Calculated properties

r2SCAN+rVV10 run on initially bare amorphous HfO2, after adsorbing 7.5 HCl per nm², reaction HCl(g) → HCl(surface, split or whole), 1.20 nm² cell (remark: not checked against measurements; a rebuilt layer, which a real surface needn't reach; one patch of a glass that a learned potential made) finished: average ΔE of reaction over the coverage range from zero to the present coverage = -1.37 eV, mean reaction energy between 5.0 nm⁻² and this coverage = -0.65 eV
rev-vdW-DF2//r2SCAN+rVV10 run on initially bare Al(100), after adsorbing 9.4 Cl per nm², reaction Cl(g) → Cl(surface), 1.27 nm² cell (remark: r2SCAN+rVV10 missed its lab check; a rebuilt layer, which a real surface needn't reach) finished: average ΔE of reaction over the coverage range from zero to the present coverage = -3.64 eV